Calculated properties

With HSE06, we obtain for TaGe [P2₁3, no. 198] a DOS within ~0.2 eV of EF of 0.250 states/eV per atom.

Calculations on Re3S4Te2 [P3m1] with r2SCAN+D3(BJ) yield a DOS within ~0.2 eV of EF of 0.740 states/eV per atom.

With PBEsol, we obtain for Sc₄In₃S [Cmmm, no. 65] a DOS within ~0.2 eV of EF of 0.542 states/eV per atom.

With PBEsol, we obtain for V₃Pd₂Pt [P4/mmm, no. 123] a DOS within ~0.2 eV of EF of 0.850 states/eV per atom.

With PBEsol+SOC, we obtain for La₂Sb [I4/mmm, no. 139] a DOS within ~0.2 eV of EF of 1.405 states/eV per atom.

Calculations on HgSiSe [P3m1, no. 156] (under 1 GPa) with WC yield a DOS within ~0.2 eV of EF of 0.303 states/eV per atom and a ⟨vF⟩ of 8.247 10⁵ m/s.

Calculations on Cu₂CdSnSe₄ (copper cadmium tin selenide) [Pmm2, no. 25] (applied [001]–[010] shear of +4.5%) with PBEsol yield a DOS within ~0.2 eV of EF of 0.099 states/eV per atom, a strain energy per atom of 4.309 meV atom⁻¹ and a σ_shear of 1.267 GPa.

With PBEsol, we obtain for Co₂N (dicobalt nitride) [Pnnm, no. 58] a DOS within ~0.2 eV of EF of 0.850 states/eV per atom.

With r²SCAN, we obtain for Mo₃MnAl₂C₂ [P3m1, no. 156] a DOS within ~0.2 eV of EF of 0.457 states/eV per atom, a spin polarisation of the electronic states near the Fermi level of -17.73 % and a largest on-site spin moment of 2.585 Bohr magnetons.

Calculations on AlAuB₄ [P6/mmm, no. 191] (under 3 GPa) with r²SCAN yield a DOS within ~0.2 eV of EF of 0.139 states/eV per atom.

Calculations on Hf4WC2N3 [I4mm] with HSE06 yield a DOS within ~0.2 eV of EF of 0.282 states/eV per atom.

With WC, we obtain for TiMoAs₂ [Pmc2₁, no. 26] a DOS within ~0.2 eV of EF of 0.433 states/eV per atom.